Within B2GP-PLYP-D3(BJ)//ωB97X-D3(BJ), the gas-phase dissociative ionization e⁻ + GeClI2 → GeClI⁺ + I + 2 e⁻ (remark: not checked against measurements) is found to have a thermochemical reaction threshold ΔE(0 K) of 10.36 eV.

dissociative electron capture by gaseous Sb(NH2)3 to form the Sb(NH2)2⁻ anion and neutral NH2 was studied in CCSD(T)//ωB97X-D3(BJ) (remark: not checked against measurements), where its thermochemical reaction threshold ΔE(0 K) equals 2.00 eV.

the gas-phase dissociative ionization e⁻ + BH2(AsH3) → BH(AsH3)⁺ (rearranged) + H + 2 e⁻ was studied in B2GP-PLYP-D3(BJ)//ωB97X-D3(BJ) (remark: not checked against measurements; the neutral has a lower form), where its thermochemical reaction threshold ΔE(0 K) equals 10.45 eV.

Within B2GP-PLYP-D3(BJ)//ωB97X-D3(BJ), dissociative electron attachment to gas-phase CuF(NH2) forming NH2⁻ and CuF (remark: not checked against measurements; the double hybrid and the other functionals disagree) is found to have a thermochemical reaction threshold ΔE(0 K) of 1.18 eV.

Within r2SCAN-D4//ωB97X-D3(BJ), the gas-phase dissociative electron attachment e⁻ + CuCl(CNMe) → CuCl + CNMe⁻ (as loosely held pieces) (CNMe: methyl isocyanide) (remark: not checked against measurements) is found to have a thermochemical reaction threshold ΔE(0 K) of 2.77 eV.

the gas-phase dissociative ionization e⁻ + Ru(allyl)I(CO)3 → Ru(allyl)(CO)3 + I⁺ + 2 e⁻ was studied in PBE0-D3(BJ)//ωB97X-D3(BJ) (remark: not checked against measurements; includes a large, rough spin-orbit shift), where its thermochemical reaction threshold ΔE(0 K) equals 12.80 eV.

the gas-phase dissociative ionization e⁻ + GeMe → Ge⁺ + CH3 + 2 e⁻ was studied in r2SCAN-D4//ωB97X-D3(BJ) (remark: not checked against measurements), where its thermochemical reaction threshold ΔE(0 K) equals 10.45 eV.

the dissociative attachment process e + TaF4Cl → Cl⁻ + TaF4 in the gas phase was studied in CCSD(T)//ωB97X-D3(BJ) (remark: not checked against measurements), where its thermochemical reaction threshold ΔE(0 K) equals 0.73 eV.